Simulation summary

trigonal K3TcO5 (space group P3121) | r²SCAN | calculated energy gap: 2.4 eV
MgAl4VO8 (space group R3m) | HSE | calculated energy gap: 2.2 eV
cubic ZrCo4Al (space group F-43m) | r²SCAN | calculated energy gap: 0.0 eV
triclinic C13H16N2O4 (space group P-1) | r2SCAN+rVV10 | calculated energy gap: 2.0 eV